| Formula | Symmetry | Theory | ΔHf [eV/atom] |
|---|---|---|---|
| cubic I | Pm-3m | PBE | 0.32 |
| SrFe2O6 | P-31m | r2SCAN | -1.78 |